DFT results

amorphous TiO2 with 4.1 OH/nm², reaction O-[C5H13O2Si]* + Hf(NMe2)4 → O-Hf(NMe2)3* + [C5H13O2Si]NMe2* (Hf(NMe2)4 = tetrakis(dimethylamido)hafnium) at a full inhibitor layer of trimethoxy(propyl)silane (bound by Si(nPr)(OMe)3 + H* → SiC5H13O2* + CH4O; 2.0 per nm²), less one molecule per cell,, 10 Pa gas pressure, 1.46 nm² cell by transition-state theory on rev-vdW-DF2//r²SCAN+rVV10 (remark: not checked against measurements; an unconfirmed saddle; one patch of a glass that a learned potential made; with estimated vibrations) -> log10 of the rate constant from the adsorbed state in s⁻¹ at 250 °C -5.2